Task: estimate the PBE result for Ti₂NbHfO₈ in Cm, #8 (remark: doubtful: it includes the strain energy of another functional's geometry).
Answer: ΔH_f -2.96 eV per atom

Task: estimate the MACE-MPA-0+D3(BJ) (machine-learned potential) result for Ag2ScAlO4 in P-6m2.
Answer: ΔH_f -2.24 eV per atom

Task: estimate the PBEsol result for Al₂InN₂As in Imm2, #44.
Answer: ΔH_f -0.56 eV per atom

Q: What does LDA give for cubic perovskite TiPbO₃?
A: The ΔH_f is -2.57 eV per atom.
Measurements on TiPbO3 (P4mm) find a formation enthalpy of -1195 kJ/mol (298 K).

Q: What does PET-OMat-S (machine-learned potential) give for CdCrTe₂ in R3m, #160?
A: The ΔH_f is -0.14 eV per atom.

Task: estimate the r²SCAN result for In₃AgAu in C2, #5.
Answer: ΔH_f -0.10 eV per atom

Task: estimate the r²SCAN result for Au₂InAlSb₄ in P222, #16.
Answer: ΔH_f 0.07 eV per atom

Task: estimate the r²SCAN result for Pb₄GeSn₃ in Cm, #8.
Answer: ΔH_f 0.14 eV per atom

Q: What does r²SCAN give for Au₃AsSe₄ in I-42m, #121 (remark: doubtful: it includes the strain energy of another functional's geometry)?
A: The ΔH_f is 0.08 eV per atom.

Task: estimate the SCAN result for B₆N₅Sb in Cm, #8 (remark: doubtful: it includes the strain energy of another functional's geometry).
Answer: ΔH_f -0.53 eV per atom

Q: What does LDA give for PtIrMn₆ in P-6m2, #187 (remark: doubtful: it includes the strain energy of another functional's geometry)?
A: The ΔH_f is -0.20 eV per atom.

Q: What does PBEsol give for Ta3Ru2Al3 in Pmm2 (remark: doubtful: it includes the strain energy of another functional's geometry)?
A: The ΔH_f is -0.31 eV per atom.

Q: What does MACE-MPA-0 (machine-learned potential) give for HfZr3Si4O4 in I4mm?
A: The ΔH_f is -1.83 eV per atom.

Q: What does MS2 give for fluorite TiO2 in Fm-3m?
A: The ΔH_f is -3.01 eV per atom.
Experiment gives TiO2 (phase not stated) a formation enthalpy of -944.7 kJ/mol (298 K).

Task: estimate the PBE result for HgCd₅S₃Te₃ in P3m1, #156.
Answer: ΔH_f -0.44 eV per atom

Task: estimate the LDA result for cubic ZrO2 in Fm-3m (remark: doubtful: it includes the strain energy of another functional's geometry).
Answer: ΔH_f -3.81 eV per atom
As measured, ZrO2 (phase not stated) has a formation enthalpy of -1098 kJ/mol (298.15 K).

Q: What does PBEsol give for La2ScAlO6 in P4/mmm?
A: The ΔH_f is -3.43 eV per atom.

Task: estimate the LDA result for Pt₄S₃Se₃Te₂ in Pm, #6 (remark: doubtful: it includes the strain energy of another functional's geometry).
Answer: ΔH_f -0.43 eV per atom

Task: estimate the PET-MAD-S 1.6 (machine-learned potential) result for CdLa₂Se₄ in I-42d, #122.
Answer: ΔH_f -1.82 eV per atom

Task: estimate the PET-OMat-S (machine-learned potential) result for GaInN₂ in R3m, #160.
Answer: ΔH_f -0.17 eV per atom

Task: estimate the PET-OMat-S+D3(BJ) (machine-learned potential) result for AlGaCu₂Se₄ in I-4, #82.
Answer: ΔH_f -0.50 eV per atom

Task: estimate the LAK result for MoLa₂N₂O₂ in P-6m2, #187 (remark: doubtful: it includes the strain energy of another functional's geometry).
Answer: ΔH_f -1.92 eV per atom

Q: What does PET-MAD-S 1.6 (machine-learned potential) give for hexagonal BiRb₃?
A: The ΔH_f is -0.40 eV per atom.

Q: What does LDA give for Ti₂B in Fd-3m, #227?
A: The ΔH_f is -0.25 eV per atom.